At the SevenNet-0 (machine-learned potential) level, CsCl-type RhIn (-2% biaxial strain in the (001) plane) shows an energy relative to the unstrained structure of 4.309 meV/atom and a mean in-plane stress (negative in compression) of -1.942 GPa.
According to DFT-PBEsol, SrCuSeF (P4/nmm) (-1% uniaxial strain along [110]) has an energy relative to the unstrained structure of 0.375 meV/atom and a uniaxial tensile stress (negative in compression) of -0.689 GPa.
According to DFT (LDA), MgPb$_2$SnS$_4$ (P2/m) (+2.4% uniaxial strain along [100], other dimensions held) has an energy relative to the unstrained structure of 4.085 meV/atom and a uniaxial tensile stress (negative in compression) of 2.346 GPa.
According to DFT-PBEsol, In$_3$Ga$_2$P$_4$Sb (R3m) (-0.8% biaxial strain in the (0001) plane) has an energy relative to the unstrained structure of 1.320 meV/atom and a mean in-plane stress (negative in compression) of -1.078 GPa.
According to DFT-r2SCAN, InAl$_2$B$_2$As$_5$ (R3m) (+2.25% shear strain between [11-20] and [0001]) has an energy relative to the unstrained structure of 1.346 meV/atom and a shear component of the stress tensor of 0.948 GPa.
At the DFT-PBEsol level, Pb$_5$Se$_4$Te (C2/m) (-0.75% uniaxial strain along [001]) shows an energy relative to the unstrained structure of 0.229 meV/atom and a uniaxial tensile stress (negative in compression) of -0.331 GPa.
At the GFN1-xTB (tight binding) level, Ga$_3$AlN$_4$ (P$\bar{4}$3m) (+2.4% biaxial strain in the (001) plane, other dimensions held) shows an energy relative to the unstrained structure of 9.487 meV/atom and a mean in-plane stress (negative in compression) of 4.686 GPa.
At the optB88-vdW level, Sr$_2$CN$_2$F$_2$ (P$\bar{3}$m1) (+1% uniaxial strain along [1-100], other dimensions held) shows an energy relative to the unstrained structure of 0.560 meV/atom and a uniaxial tensile stress (negative in compression) of 1.052 GPa.